Computed values

Q: What does HSE06 give for potassium gallium sulfide (KGaS2) in I-42d?
A: The crystal density is 2.821 g/cm^3, the mean nearest-neighbour distance is 2.498 Å, the unit-cell parameter a is 6.886 Å, the unit-cell parameter c is 8.586 Å and the average distance from the K site to its 4 nearest neighbors is 3.133 Å.

Q: What does r²SCAN give for Pb3SeTe2 in I4/mmm?
A: The crystal density is 7.982 g/cm^3, the mean nearest-neighbour distance is 3.149 Å, the unit-cell parameter a is 4.547 Å, the unit-cell parameter c is 19.23 Å and the average distance from the Pb site to its 6 nearest neighbors is 3.214 Å.

Q: What does GGA-PBEsol give for the Mn-Co compound MnCo3 in P4/mmm?
A: The crystal density is 8.779 g/cm^3 and the mean nearest-neighbour distance is 2.419 Å.

Task: estimate the r²SCAN result for Sr3NiBi2O9 in P-3m1.
Answer: crystal density 7.127 g/cm^3, mean nearest-neighbour distance 2.169 Å, unit-cell parameter a 5.769 Å, unit-cell parameter c 7.143 Å and average distance from the Ni site to its 6 nearest neighbors 1.920 Å

Task: estimate the r²SCAN result for copper cadmium aluminum oxide (CuCdAlO3) in Cm.
Answer: crystal density 5.603 g/cm^3, mean nearest-neighbour distance 1.872 Å, unit-cell parameter a 10.84 Å, b-axis length 3.119 Å, unit-cell parameter c 4.740 Å and lattice angle β of the conventional cell 111.8 degrees

Task: estimate the GGA-PBEsol result for the Ta-Fe-Zn compound Ta4FeZn in P4/mmm.
Answer: crystal density 14.81 g/cm^3, mean nearest-neighbour distance 2.691 Å, unit-cell parameter a 2.835 Å, unit-cell parameter c 11.79 Å and average Ta-site bond length (first coordination sphere) 2.878 Å

Task: estimate the r²SCAN result for Al5Ga3PAs7 in Pm.
Answer: crystal density 4.147 g/cm^3, mean nearest-neighbour distance 2.433 Å, unit-cell parameter a 6.912 Å, b-axis length 3.996 Å, unit-cell parameter c 13.24 Å and lattice angle β of the conventional cell 100.1 degrees

Task: estimate the r²SCAN result for InCuSe in R-3m.
Answer: crystal density 5.844 g/cm^3, mean nearest-neighbour distance 2.468 Å, unit-cell parameter a 6.167 Å, unit-cell parameter c 26.64 Å and average Se-site bond length (first coordination sphere) 2.271 Å

Task: estimate the r²SCAN result for Zr3TiC2Ge2 in P3m1.
Answer: crystal density 6.465 g/cm^3, mean nearest-neighbour distance 2.399 Å, unit-cell parameter a 3.282 Å, unit-cell parameter c 13.51 Å and average distance from the Ge site to its 12 nearest neighbors 3.069 Å

Task: estimate the GGA-PBEsol result for iron nickel arsenide (FeNiAs) in P-62m.
Answer: crystal density 8.800 g/cm^3, mean nearest-neighbour distance 2.313 Å, unit-cell parameter a 5.955 Å, unit-cell parameter c 3.492 Å and average distance from the Ni site to its 12 nearest neighbors 2.559 Å

Q: What does r²SCAN give for tin cadmium selenide (Sn5CdSe6) in C2/m?
A: The crystal density is 6.104 g/cm^3, the mean nearest-neighbour distance is 2.905 Å, the unit-cell parameter a is 7.330 Å, the b-axis length is 12.63 Å, the unit-cell parameter c is 7.355 Å and the lattice angle β of the conventional cell is 109.5 degrees.

Task: estimate the r²SCAN result for strontium magnesium silicide (SrMgSi4) in P6/mmm.
Answer: crystal density 3.175 g/cm^3, unit-cell parameter a 4.494 Å and unit-cell parameter c 6.707 Å

Q: What does r²SCAN give for Rb3NiH6 in Fm-3m?
A: The crystal density is 3.317 g/cm^3, the mean nearest-neighbour distance is 1.996 Å, the unit-cell parameter a is 8.631 Å and the average distance from the Ni site to its 6 nearest neighbors is 1.571 Å.

Q: What does r²SCAN give for Cu3MgS2Se2 in R3m?
A: The crystal density is 4.555 g/cm^3, the mean nearest-neighbour distance is 2.325 Å, the unit-cell parameter a is 3.800 Å, the unit-cell parameter c is 38.22 Å and the average distance from the Cu site to its 4 nearest neighbors is 2.317 Å.

Task: estimate the HSE06 result for Sc2MgSiS6 in R-3.
Answer: crystal density 2.861 g/cm^3, mean nearest-neighbour distance 2.393 Å, unit-cell parameter a 6.368 Å, unit-cell parameter c 16.59 Å and average S-site bond length (first coordination sphere) 2.318 Å

Task: estimate the r²SCAN+rVV10 result for titanium molybdenum sulfide (TiMo2S6) in P-31m.
Answer: crystal density 4.393 g/cm^3, mean nearest-neighbour distance 2.407 Å, unit-cell parameter a 5.660 Å, unit-cell parameter c 5.887 Å and average distance from the Mo site to its 6 nearest neighbors 2.422 Å

Q: What does HSE06 give for In2Cd4AsPN8 in Pm?
A: The crystal density is 6.722 g/cm^3, the mean nearest-neighbour distance is 1.901 Å, the unit-cell parameter a is 5.555 Å, the b-axis length is 6.580 Å, the unit-cell parameter c is 6.065 Å and the lattice angle β of the conventional cell is 90.13 degrees.

Task: estimate the r²SCAN+rVV10 result for Ge6TiTe8 in R-3.
Answer: crystal density 5.423 g/cm^3, mean nearest-neighbour distance 2.718 Å, unit-cell parameter a 9.628 Å, unit-cell parameter c 17.21 Å and average distance from the Ti site to its 6 nearest neighbors 2.828 Å

Q: What does r²SCAN give for Ga3B2As4Sb in Cm?
A: The crystal density is 5.458 g/cm^3, the mean nearest-neighbour distance is 2.242 Å, the unit-cell parameter a is 19.96 Å, the b-axis length is 3.811 Å, the unit-cell parameter c is 5.415 Å and the lattice angle β of the conventional cell is 105.5 degrees.

Task: estimate the HSE06 result for Pb2SeTe in Fd-3m.
Answer: crystal density 8.097 g/cm^3, mean nearest-neighbour distance 3.137 Å and unit-cell parameter a 12.68 Å

Q: What does r²SCAN give for perovskite NbSrNO2?
A: The crystal density is 5.777 g/cm^3, the mean nearest-neighbour distance is 2.149 Å, the unit-cell parameter a is 5.640 Å, the unit-cell parameter c is 8.188 Å and the minimum distance from Nb to any other atom is 2.031 Å.

Q: What does r²SCAN give for nickel tantalum germanide (NiTa2Ge2) in C2/m?
A: The crystal density is 12.57 g/cm^3, the mean nearest-neighbour distance is 2.416 Å, the unit-cell parameter a is 9.713 Å, the b-axis length is 3.743 Å, the unit-cell parameter c is 9.300 Å and the lattice angle β of the conventional cell is 117.9 degrees.

Task: estimate the r²SCAN result for the In-Au-Bi compound InAu2Bi in P-1.
Answer: crystal density 12.38 g/cm^3 and mean nearest-neighbour distance 2.829 Å

Task: estimate the r²SCAN result for SnCu2SiP4 in Aem2.
Answer: crystal density 4.283 g/cm^3, mean nearest-neighbour distance 2.276 Å, unit-cell parameter a 7.625 Å, b-axis length 7.481 Å and unit-cell parameter c 10.81 Å

Q: What does GGA-PBEsol give for AlInPSb in Pmmm?
A: The crystal density is 5.880 g/cm^3, the mean nearest-neighbour distance is 2.926 Å, the unit-cell parameter a is 3.602 Å, the b-axis length is 4.613 Å, the unit-cell parameter c is 5.006 Å and the average distance from the Al site to its 14 nearest neighbors is 3.204 Å.

Task: estimate the r²SCAN+D3(BJ) result for Ga3B5N5P3 in P3m1.
Answer: crystal density 4.051 g/cm^3, mean nearest-neighbour distance 1.868 Å, unit-cell parameter a 2.767 Å, unit-cell parameter c 26.33 Å and average Ga-site bond length (first coordination sphere) 2.380 Å

Q: What does r²SCAN give for PbFeCaSrO6 in F-43m?
A: The crystal density is 6.272 g/cm^3, the mean nearest-neighbour distance is 2.107 Å, the unit-cell parameter a is 8.018 Å and the average distance from the Pb site to its 6 nearest neighbors is 2.111 Å.

Q: What does GGA-PBEsol give for Cs3PO2S2 in Imm2?
A: The crystal density is 3.696 g/cm^3, the mean nearest-neighbour distance is 2.280 Å, the unit-cell parameter a is 6.694 Å, the b-axis length is 10.20 Å, the unit-cell parameter c is 6.922 Å and the average distance from the P site to its 2 nearest neighbors is 1.546 Å.

Q: What does r²SCAN give for chromium indium silicide (Cr6InSi) in Pm-3 (+2% biaxial strain in the (001) plane)?
A: The crystal density is 7.363 g/cm^3, the mean nearest-neighbour distance is 2.120 Å, the shortest Si–neighbor distance in the first coordination shell is 2.503 Å, the largest Si–ligand distance in the first coordination shell is 2.561 Å and the strain along the (001) plane normal is -1.253 %.

Task: estimate the HSE06+D3 result for H2AlCl5 in P1.
Answer: crystal density 1.670 g/cm^3, mean nearest-neighbour distance 1.681 Å, unit-cell parameter a 5.296 Å, b-axis length 6.613 Å, unit-cell parameter c 6.746 Å and average distance from the Al site to its 4 nearest neighbors 2.164 Å

Q: What does r²SCAN give for the Li-Zn compound Li4Zn3 in R-3m (started as C2/m)?
A: The crystal density is 3.668 g/cm^3, the mean nearest-neighbour distance is 2.581 Å, the unit-cell parameter a is 4.362 Å, the unit-cell parameter c is 18.45 Å and the minimum distance from Zn to any other atom is 2.575 Å.

Q: What does r²SCAN give for titanium gallium carbide (Ti3GaC) in Pm-3m?
A: The crystal density is 5.250 g/cm^3, the mean nearest-neighbour distance is 2.245 Å, the unit-cell parameter a is 4.146 Å and the average distance from the Ga site to its 12 nearest neighbors is 2.932 Å.